crystal; functional; remark; adsorption energy from the free atom (negative if bound) [eV]
single adatom of Mo on Ru(0001) with one quarter of its top-layer sites taken by Zr; r2SCAN+rVV10; "this method missed its lab check on metal adatoms; the added element's arrangement is assumed"; -5.571
a single W adatom on Cu(100) under 3% of biaxial tension; RPBE; "the same calculation in r2SCAN+rVV10 missed its lab check on metal adatoms; the adatom is metastable, as it's lower once it enters or rearranges the surface; functionals disagree on its spin"; -3.066